OH-terminated α-quartz SiO₂(0001) with 9.7 geminal OH groups per nm², ordered monolayer of the aminosilane C10H16F9NSi (O-H* + R-SiMe2(NMe2) → O-SiMe2R* + HNMe2, R = 1H,1H,2H,2H-perfluorohexyl), Γ = 3.25 molecules nm⁻², 2/cell / rev-vdW-DF2 (remark: this kind of calculation missed its lab check) / molecular layer thickness, taken as the vertical distance from the uncoated surface's top atom to the layer's top atom, H not counted: 10.5 Å
S substituting for Si at the metastable form of the coincidence interface of tetragonal MoSi2(110) with O-terminated α-quartz SiO2(0001), substituting on the most open Si site, one solute atom per 1.59 nm², matched at 9:7 surface cells, rotated by 19°, SiO2 strained by 4.4% and 4% / r²SCAN (remark: not checked against measurements; an idealized interface, with no sites tried inside the SiO2; the partner has distorted; the clean interface may be only metastable; the host has moments that may be an artifact) / energy of the segregated solute minus that of the solute on a substitutional site in bulk MoSi₂: -2.49 eV
an O vacancy near the interface of Al2O3/SiO2 on Si(001), 0.9 Å into the amorphous SiO2 from interface 4, the lower (001) face of Si against SiO2, at a site bonded to 2 Si / HSE (remark: one site in one model; shallow levels aren't counted) / stable charge state throughout the Si band gap: 0.00 e
O vacancy with added 2 H near the interface of SiO2 on the polar faces of 4H-SiC, 3.1 Å into the amorphous SiO₂ from interface 1, the Si face (0001) of 4H-SiC against SiO₂ / HISS (remark: one site in one model; shallow levels aren't counted; its depth differs with its charge) / stable charge state q at EF = EV (4H-SiC): 2 e / equilibrium defect charge with EF aligned to the bottom of the conduction band of 4H-SiC: 0.00 e
reaction SiH₃* → SiH₂* + H* on Si-terminated IrSi(011) (axes b < a < c) precovered with 15.3 Si per nm², in-plane cell area 1.57 nm² / r2SCAN+rVV10//rev-vdW-DF2 (remark: the same calculation in rev-vdW-DF2 missed its lab check on clean surfaces' barriers; the surface itself rearranges; the layer is metastable) / reverse reaction barrier with respect to separately adsorbed products: 1.63 eV
Mo₂N [#141], chromium hopping between interstitial positions / r²SCAN (remark: not checked against measurements; the host's order may not be its lowest; the perfect host can distort, which makes this less sure; the ideal crystal is unstable in this method) / activation energy for migration in the [001] direction: 0.55 eV / migration barrier in all three dimensions: 0.66 eV / transition-state solution energy of Cr, highest saddle, vs. elemental bulk Cr: 5.08 eV
wurtzite Al0.67Sc0.33N with Ca on 8.33% of the cation sites and Si on 8.33% of the cation sites, stress-free, one quasi-random Al24Sc16Si4Ca4N48 cell, uniform polarization reversal through the layered hexagonal structure / r2SCAN+rVV10 (remark: this method missed its lab check; real films switch at far lower fields) / forward-switching intrinsic Ec, from the steepest gradient of the energy–polarization path: 15.0 MV/cm / intrinsic coercive field from the maximum slope of the switching path, backward: 13.6 MV/cm
gaseous Hhfac, name: hexafluoroacetylacetone (enol) / G0W0@ωB97X-D3(BJ)//ωB97X-D3(BJ) / IE of occupied level 7, numbered from the top with degenerate levels merged: 15.8 eV / IE of occupied level 8, numbered from the top with degenerate levels merged: 16.4 eV / IE of occupied level 9, numbered from the top with degenerate levels merged: 16.5 eV / IE of occupied level 10, numbered from the top with degenerate levels merged: 17.4 eV / IE of occupied level 11, numbered from the top with degenerate levels merged: 17.4 eV / IE of occupied level 12, numbered from the top with degenerate levels merged: 18.0 eV
Ru diffusion along the Rh(111)/Al-terminated α-Al₂O₃(0001) coincidence interface, 3:1 coincidence cell, rotation angle 30°, Al₂O₃ strained by -2.2% and -2.2% / GGA-PBEsol (remark: the same calculation in r2SCAN missed its lab check; an idealized interface; not relaxed in its magnetic state; the cell's two interfaces act on each other across the thin layer) / energy barrier for migration along [1̄01] of the pair formed by Ru on a Rh site and a Rh vacancy: 2.27 eV / energy barrier for migration along [12̄1] of the pair formed by Ru on a Rh site and a Rh vacancy: 2.27 eV
reaction Rh(cod)(Cp)* → Rh(cyclo[CCH2CH2CHCHCH2CH2CH])(Cp)* + H* on Rh(211) precovered with 7.9 NH per nm², 1.78 nm² cell, cod: 1,5-cyclooctadiene / rev-vdW-DF2 (remark: this method missed its lab check on clean surfaces' barriers) / activation energy (Ea) relative to the adsorbed reactant state: 1.36 eV / apparent activation barrier, referenced to the gas-phase reactant: 0.34 eV
alpha-Al₂O₃ [#167], silver interstitial, global-minimum configuration found for each charge state / r²SCAN (remark: the supercell may bias an open shell's anisotropy; not checked against measurements) / biaxial strain coefficient of the formation energy ((001) plane, tensile strain positive) in charge state +2, Fermi energy at the valence-band maximum: -192 meV/% / strain sensitivity of the defect formation energy under [100] uniaxial tensile stress, signed minimum over orientations (q = +2, Fermi level at VBM): -93 meV/% / maximum strain derivative of the defect formation energy over orientations, uniaxial tension along [100], charge state +2, Fermi level at the VBM: -55 meV/%
amorphous SiCN:H with a hydrogen content of 21 at.% (simulation cell Si₄₆N₃₂C₂₆H₂₈), reaction Si-C + H2 → Si-H + H-C of one molecule with one Si-C bond, at one 2.03 Å Si–C bond selected for a low transition-state energy, attacked Si coordinated by 2 N and 2 C, leaving C by 4 Si at 112°, 121° and 131° to that bond / r2SCAN+rVV10 (remark: this method missed its lab check on reaction energies; the glass is a bond-switching model; this glass's gap and easiest reactions may be those of defects) / energy of the product minus that of the free molecule plus the empty glass: -0.40 eV
protonolysis reaction Ga(C₂H₅)₂(CH₃O)(g) + CH₃OH(g) → Ga(C₂H₅)(CH₃O)₂(g) + C₂H₆(g) / ωB97X-D3(BJ) / Ga–C interatomic distance for the bond that reacts in the first reactant: 1.97 Å / Mayer bond order of the reacting Ga-C bond in the first reactant: 1.03 / Hirshfeld partial charge on the Ga atom of the first reactant: 0.55 e / H–O bond length (reacting bond, second reactant): 0.96 Å / MBO of the reacting H–O bond in reactant 2: 0.98
protonolysis reaction Ta(CH₃)₃Cl₂(g) + CH₃SH(g) → Ta(CH₃S)(CH₃)₂Cl₂(g) + CH₄(g) / ωB97M-V//ωB97X-D3(BJ) (remark: this method missed its lab check on activation energies) / ΔH‡(298 K) relative to separated reactants on the singlet surface: 60.0 kJ mol⁻¹
aqueous [NbO(HSO4)(SO4)(H2O)3], pentagonal bipyramidal, singlet, ligand bound by 3 sulfuryl O, protonated at sulfuryl O; ligand, in any protonation state: sulfate / B3LYP-D4/C-PCM with 12 explicit outer waters / mean bond length from Nb to the ligand's sulfuryl O: 2.191 Å / d_avg(Nb=O): 1.720 Å / average niobium–water bond length: 2.133 Å / H-bond count with outer waters (solute as donor): 5 / number of HOH···solute hydrogen bonds from the outer waters: 3
wurtzite AlN [#186], zinc atom occupying an aluminum lattice site next to a nitrogen vacancy, charge +1, spin 1/2, about Cs symmetry, nucleus: N with 4 Al at 1.85 to 1.91 Å, 1.85 Å from the atom with the most spin, mean of 2 alike / PBEsol on HSE06 geometries / isotropic ¹⁴N hfcc: 4.49 MHz / axial part b of the ¹⁴N hyperfine interaction (A∥ = a_iso + 2b): 1.47 MHz / ¹⁴N nuclear quadrupole coupling constant: 0.43 MHz / spin density integrated over the atom's Voronoi cell: 0.029 electrons
Sn impurity in a Σ7 [1̄11](321) symmetric tilt boundary of FCC Ir, Ir-site substitution, solute areal density 3.62 nm⁻² / r²SCAN / nearest-neighbor Sn-Ir distance (shortest): 2.55 Å / Bader charge of the Sn solute: 1.12 e / segregation-induced normal expansion of the grain boundary, relative to the undecorated boundary: 0.17 Å
fluorinated (010)-oriented beta-phase Ga₂O₃, fluorine areal density 11.6×10¹⁴ cm⁻², ligand transfer F* + SiF3Cl → Cl* + SiF4, which hands Cl to a top Ga atom (originally bonded to 3 F and 2 O), surface area of 1.37 nm² per cell / rev-vdW-DF2//r2SCAN+rVV10 (remark: r2SCAN+rVV10 missed its lab check on barriers; the barrier may be largely the molecule's release from another site; the surface is metastable, as it has a lower form) / activation energy from the adsorbed state: 0.45 eV / transition-state energy vs. reactants at infinite separation: -0.12 eV / reverse activation energy from the adsorbed products: 0.22 eV
the reaction Ru(chd)(CO)3* → Ru(cyclo[CH2CHCHCHCHCH])(CO)3* + H* on Ru(10-15) precovered with 5.9 CO per nm², 1.69 nm² cell, chd: 1,3-cyclohexadiene / rev-vdW-DF2 (remark: this method missed its lab check on clean surfaces' barriers; the barrier may be far too high, as the path may not begin at the reactant's lowest pose; any barrier to entering the layer is left out) / apparent activation barrier, referenced to the gas-phase reactant: -2.24 eV
oxygen vacancy near the a-HfO₂/a-In₂O₃ interface, z = 1.0 Å into a-HfO₂ (z = 0 at interface 1), bonding neighbors: 3 Hf, 1 In, EF = 0 at the a-In₂O₃ VBM, O₂ molecules as chemical potential reference / HISS (remark: one site in one model; not converged with the cell's size; not checked against measurements) / formation energy for a defect charge of +1: 1.76 eV
polar orthorhombic (Pca21) HfO2 with Y on 12.5% of the cation sites, Ge on 6.25% of the cation sites and compensating vacancies on 3.12% of the O sites, stress-free, one quasi-random Hf26Y4Ge2O62 cell, single domain, axis 1 the long one and 3 along the polarization as counted from fluorite / GGA-PBEsol (remark: not checked against measurements) / elastic stiffness constant C11: 322 GPa / elastic stiffness constant C22: 359 GPa / elastic stiffness constant C33: 345 GPa / elastic stiffness constant C23: 116 GPa / elastic stiffness constant C13: 96 GPa / elastic stiffness constant C12: 124 GPa
t-phase ZrO₂ (space group P42/nmc) with 9.38 cation% Ga and 9.38 cation% V, stress-free, Zr₂₆Ga₃V₃O₆₄ SQS supercell, one configuration / HSE06 on r2SCAN+rVV10 geometries (remark: not checked against measurements; the polar phase is strongly distorted; the tetragonal cell is distorted, and is tetragonal only on average) / shift of the highest occupied level from its position in the polar Pca2_1 phase, using anion alignment: -0.04 eV / conduction-band offset relative to the polar Pca21 phase (anion-aligned): 0.35 eV
reaction Co(acac)2(g) + 1/2 chd(g) → Co(s) + 9/2 C2H4(g) + 4 CO(g), acac: acetylacetonate, chd: 1,3-cyclohexadiene / ωB97M(2) with measured sublimation enthalpies (remark: the same calculation in ωB97M-V missed its lab check) / reaction enthalpy ΔH at T = 298 K: 5.38 eV
the reaction AlH(CH3)2* → AlH(CH3)* + CH3* on Al-terminated RuAl(100) precovered with 3.1 (Cp) per nm², 1.61 nm² cell / harmonic transition-state theory on r2SCAN+rVV10//rev-vdW-DF2 (remark: the same calculation in rev-vdW-DF2 missed its lab check on clean surfaces' barriers; an adsorbed state may be short-lived; no saddle, and the path may rise further) / lg(k_fwd/s⁻¹) at 200 °C: 5.9 / lg(k_fwd/s⁻¹) at 300 °C: 6.8 / lg(k_fwd/s⁻¹) at 400 °C: 7.5
MoC [#187], Na dissolved, element-rich limits at μi = μi(pure element) or where a vacancy formation energy reaches zero, other compounds neglected / PBEsol on r2SCAN geometries (remark: not checked against measurements) / equilibrium Ea for interstitial diffusion from the ground-state site, Mo-rich: 5.25 eV / equilibrium Ea for interstitial diffusion from the ground-state site, C-rich: 5.70 eV
Na-substituted polar orthorhombic ZrO₂ with Na on 6.25% of cation sites and 4.69% of the O sites vacant to compensate it, stress-free, Zr₃₀Na₂O₆₁ SQS supercell, one configuration / DFT-LDA (remark: not checked against measurements) / one third of the trace of the optical dielectric tensor: 5.26
orthorhombic Pca2₁ ZrO₂, (011) film, ε_biax = -3%, homogeneous ferroelectric switching with a tetragonal intermediate structure / r²SCAN (remark: the same calculation in r2SCAN+rVV10 missed its lab check; real films switch at far lower fields) / forward-switching intrinsic Ec, from the steepest gradient of the energy–polarization path: 9.1 MV/cm / intrinsic coercive field from the maximum slope of the switching path, backward: 8.9 MV/cm
C-type Sc₂O₃, zirconium atom occupying a scandium lattice site next to an oxygen vacancy, charge -1, on the Sc site with 6 O at 2.08 to 2.16 Å, atom: Sc with 5 O at 2.05 to 2.27 Å, 2.1 Å from the defect / HSE06 ΔSCF on r2SCAN geometries (remark: such values missed their lab check, which had only other elements) / Sc 2p BE shift referenced to the same crystallographic site in the pristine host: -2.61 eV / Sc 2p core-level shift with respect to the site-averaged pristine bulk value: -2.64 eV
monoclinic HfO2 [P21/c], Sc on Hf's site next to Sc on Hf's site, charge -1, spin 1/2, about C1 symmetry, nucleus: Hf with 7 O at 2.04 to 2.23 Å, 2.21 Å from the atom with the most spin / PBEsol on HSE06 geometries (remark: this charge is never the stable one; the isotropic part lacks core polarization) / isotropic hyperfine coupling constant of ¹⁷⁷Hf: -13.1 MHz / ¹⁷⁷Hf dipolar HFC A_dip (A∥ = A_iso + 2A_dip): -0.41 MHz
interstitial O near the interface of non-crystalline Al₂O₃ on β-Ga₂O₃(2̄01), 4.2 Å into the β-Ga2O3 from interface 1, bonded to 2 O at charge +2, bonded to 3 Ga at charge -2 / HISS (remark: one site in one model; a metastable level in HSE06; not converged with the cell's size; the same calculation in HSE06 missed its lab check) / (-1/-2) CTL referenced to the VBM of β-Ga₂O₃: 3.46 eV
unsupported w-GaN(0001) film (P6_3mc, 6 cation layers), 2×2 surface unit cell (35 Å²) with 4 each of OH⁻ and H⁺ adsorbed on the positive and negative sides, respectively / r2SCAN+rVV10 (remark: not checked against measurements; the relaxation didn't fully converge; unsure, as the film's gap is nearly or fully closed in r2SCAN+rVV10; includes the effect of the field from its faces' net charge) / surface excess energy per unit area relative to the parent crystal and gaseous H₂O at 0 K, averaged over both sides: 0.209 J/m² / 0 K formation energy E_form relative to wurtzite bulk (P63mc) and H₂O(g): 38.3 meV per cation / H₂O uptake energy of the bare film, normalised to the number of charge pairs placed on its faces (negative if favourable): -3.615 eV
zinc-blende ZnTe, copper atom occupying a zinc lattice site, spin magnetic moments of 1 and 0 μB in charge states 0 and -1, respectively / r²SCAN (remark: depends on the cell's size; such barriers missed their lab check, and real ones can be far lower) / Marcus barrier for hole capture in charge state -1: 0.07 eV